| compound | space group | method | result |
|---|---|---|---|
| Ti5Ta2Al2 | C2/m | r²SCAN | mean atomic volume 17 Å³ per atom |
| Nd3AgSiS7 | P63 | r²SCAN | average electron effective mass 0.99 m0 |
| Ni2CuGa2 intermetallic | P4/mbm, #127 | r²SCAN | real part of the dielectric function at 633 nm 5.5; imaginary part of the dielectric function at 633 nm 20 |
| potassium silver osmium bromide KAgOsBr6 | P312, #149 | r2SCAN+rVV10 | minimum osmium–bromine bond distance d_min 2.49 Å; minimum silver–bromine bond distance d_min 2.83 Å; minimum potassium–bromine bond distance d_min 3.20 Å |
| 1T-niobium ditelluride | P-3m1, #164 | r2SCAN+rVV10 | magnetization M 0.0 μB per atom |
| lithium magnesium indium bromide LiMgIn2Br5 | Cmc21, #36 | r2SCAN+rVV10 | formation energy relative to the convex hull 35 meV atom⁻¹; crystal binding energy relative to isolated atoms 3.04 eV per atom; ρ_calc 4.25 g/cm^3 |
| Ba2CuSbO6 | I4/mmm | r²SCAN | DOS(E_F) 0.071 per eV per atom |
| sodium nickel cobalt fluoride Na2NiCoF6 | P21/c, #14 | r2SCAN+U | main component V_zz of the EFG tensor at Na -0.64 ×10²¹ V/m²; EFG asymmetry (Na) 0.51; magnitude of C_Q(Na) 1.62 MHz; highest Na NQR frequency 0.842 MHz; main component V_zz of the EFG tensor at Ni 0.157 ×10²¹ V/m²; EFG asymmetry (Ni) 0.62 |